First-principles data

PBE0 gives Zn8Ge8Te8SO47 in P1 a formation energy from the elements of -1.27 eV per atom.
r²SCAN+rVV10 gives Er5Tl3 in I4/mcm a formation energy from the elements of -0.43 eV per atom.
r²SCAN+rVV10 gives Ta6Nb in R-3 a modulus of elasticity in shear of 64 GPa and a Young's modulus (Y) of 174 GPa.
r²SCAN+U gives Sr3NiV12O32 in Cm a ρ of 3.71 g/cm³ and an E_compound − E_competing phases of 31 meV atom⁻¹.
DFT (r2SCAN) predicts that HfMoN in P4/nmm (species: O2) has an energy released on O2 uptake of 8.96 eV per molecule and a gravimetric O2 uptake in the first step of 2.8 %.
r²SCAN+rVV10 predicts that Cd4BeTe5 in I-4 has a modulus of elasticity in shear of 17 GPa and a Young's modulus (Y) of 46 GPa.
hybrid DFT (HSE06) gives MgHfN2 in I41/amd a smallest HSE06 direct gap between the first and second conduction bands near the band edge (up to 5 eV) of 2.28 eV.
HSE06+D3 predicts that AgHg2GaSe4 in I-42m has a magnetization M of 0.00 Bohr magnetons per atom.
r²SCAN+rVV10 gives a (110)-oriented surface of chalcopyrite LiGaSe2 a surface energy σ of 0.56 J m⁻².
DFT (r2SCAN) gives a (110)-oriented surface of α-Zn3V2O8 a surface energy σ of 0.78 J m⁻².
r²SCAN+rVV10 gives FeHfI6 in P-31c (remark: the magnetic order is undecided) a magnetization M of 0.00 Bohr magnetons per atom.
DFT (r2SCAN) predicts that the neutral tantalum vacancy (V_{Ta}) in Mn2TaSe6 in P-31m (Ta-rich) has a defect formation enthalpy ΔHf of 4.60 eV.
r²SCAN+rVV10 gives Li3CeBi2 in P-3m1 a magnetization M of 0.00 Bohr magnetons per atom.
hybrid DFT (HSE06) predicts that Ca2HoTaO6 in P2_1/c (remark: 4f levels left out) has a theoretical band gap of 5.72 eV.
DFT (r2SCAN) gives Sr2P2Se6 in P2_1/c a ρ of 4.31 g/cm³, an E_compound − E_competing phases of -144 meV atom⁻¹ and a cohesive energy Ec of 3.70 eV per atom.
DFT (r2SCAN) predicts that CuAl35As36 in P-3m1 has a magnetization M of 0.00 Bohr magnetons per atom.
RPA, on RPBE's structures predicts that the (0001) surface of YNbB4 in P6/mmm has an adsorption energy of CO in the random phase approximation of -1.03 eV.
DFT (r2SCAN) gives a (010)-oriented surface of CaYAlO4 in Cmcm an ionisation energy of 5.04 eV.
r²SCAN+rVV10 gives the (001) surface of Zr4GeTe5 in C2/m a surface energy σ of 0.51 J m⁻².
RPA, on RPBE's structures gives a (0001)-oriented surface of Cu7As in P-6m2 (sites: 2) (remark: relaxed again to a volume 9% larger than its try's) an adsorption energy of CO in the random phase approximation of -0.55 eV.
BEEF-vdW gives Ni2Ga2Ge in P-3m1 (compare: mixture) an energy of formation ΔEf at the BEEF-vdW level of -0.269 eV per atom, a standard deviation σ_BEEF of the formation energy E_f of 0.103 eV per atom, a spread in the energy relative to the mixture of competing phases of 20 meV atom⁻¹ and a fraction of the ensemble in which it is lower in energy than the mixture of competing phases of 1 %.
DFT (r2SCAN) gives Gd3InTa12O36 in Cm a volume of 12.4 Å³ per atom.
r²SCAN+rVV10 predicts that the neutral germanium vacancy (V_{Ge}) in LiGe3SbTe5 in R3m has a vacancy-induced change in total magnetic moment of 0.00 μ_B.
HSE06+D3 gives AgIn3As2Te2 in P-4m2 a magnetization M of 0.00 Bohr magnetons per atom.
HSE06, as a correction to r²SCAN+rVV10 gives the (010) surface of Li2CdGeS4 in Pmn21 a HSE06 ionisation potential (IP) of 6.68 eV and a HSE06 electron affinity of 3.18 eV.
HSEsol gives LiGe26Te27 in Fm-3m a theoretical band gap of 0.00 eV.
r²SCAN+rVV10 predicts that Bi2Se in P-3m1 has a ρ of 8.67 g/cm³, an E_compound − E_competing phases of 7 meV atom⁻¹, a cohesive energy Ec of 2.84 eV per atom and a N(EF) of 0.05 per eV per atom.
DFT (r2SCAN) gives the sulfur interstitial (S_{i}) in Zr2TiC2 in C2/m a change in total cell magnetisation on addition of one sulfur atom of 0.00 μ_B.
r²SCANh gives Y8ZrTi3Sn4O28 in P2/m a theoretical band gap of 4.35 eV.
HSE06, of the electrons alone, at long wavelengths gives ordered Hf0.75Ti0.25O2 in I-42m an optical birefringence of 0.107 and a refr. index of 2.156.
DFT (r2SCAN) predicts that the (100) surface of strontianite (SrCO3) in Pnma has a surface energy σ of 0.59 J m⁻².
DFT (r2SCAN) gives Pd6BeSb2 in P-62m a ρ of 10.47 g/cm³, an E_compound − E_competing phases of 7 meV atom⁻¹, a cohesive energy Ec of 4.19 eV per atom and a N(EF) of 0.26 per eV per atom.